Calculated properties

With ωB97X-D3(BJ), we obtain for gaseous Sb(SiMe3)3⁺ (doublet, cation of: tris(trimethylsilyl)antimony) a Hirshfeld charge on Sb of 0.18 e, a Hirshfeld charge on each trimethylsilyl ligand of 0.27 e, a spin population (Hirshfeld) of the antimony atom of 0.77 and a Hirshfeld spin population on each trimethylsilyl ligand of 0.08.
Calculations on anatase-phase TiO2 (epitaxial (112) film at +0.5% misfit strain, C2/c symmetry, axes referred to the undistorted anatase cell, a ≤ b) with r2SCAN+rVV10 (remark: this method missed its lab check; r2SCAN+rVV10 missed a lab check of how strain shifts anatase's soft mode) yield a frequency of the soft mode polarized along a of 236 cm^-1, a polar soft-mode frequency ωSM along b of 236 cm^-1, a soft-mode frequency along the c axis of 337 cm^-1, a proportion of the ionic dielectric response along a arising from the soft phonon of 0.43, a fraction of the b-axis ionic permittivity due to the soft mode of 0.43 and a relative weight of the soft mode in the phonon part of the permittivity (E ∥ c) of 1.